Calculated properties

tetragonal CuFe (P4/mmm, #123) | EAM (force field) (remark: doubtful: the cell and its end members may not have kept one structure) | energy of mixing from Cu and Fe in the Fm-3m structure 8.556 meV/atom
Fe3Cu (Pm-3m) | DFT-PBE (remark: doubtful: it includes the strain energy of another functional's geometry) | energy of mixing from Cu and Fe in the Fm-3m structure 20.34 meV/atom